First-principles data

- Ca3GeO5 (#215): BLYP ΔHf -2.66 eV atom⁻¹
- ZrNi2As2 (#139): TPSS (remark: doubtful: it includes the strain energy of another functional's geometry) ΔHf -0.55 eV atom⁻¹
- C2BrNO (P-1): rVV10 ΔHf -0.11 eV atom⁻¹
- Sn2P2TeSe (Imm2): r2SCAN ΔHf 0.17 eV atom⁻¹